With MS-PBEl, we obtain for monoclinic AsFeS4 in C2/m (remark: not the ground state) a net spin moment of 0.17 Bohr magnetons per atom.